DFT results

| compound | space group | system | functional | remark | result |
|---|---|---|---|---|---|
| VAlC<sub>2</sub>(10-10) slab | P6<sub>3</sub>mc | 14.3 Å film | PET-OMat-S (machine-learned potential) | - | surface energy σ 1.7 J m⁻² |
| Cd5Zn2SSe6 | R3m | neutral Cd vacancy (site 5 of 5), 42-atom cell, from the pure elements | r²SCAN+D3(BJ)-ATM | doubtful: it includes the strain energy of another functional's geometry | formation enthalpy 3.8 eV |